Cs₂NaInBr₆ in Fm3̄m by DFT (PBEsol) => cell volume per atom 34.0 Å³/atom
CaCd₂Ag₂ in I4/mmm by DFT (r2SCAN) => cell volume per atom 23.4 Å³/atom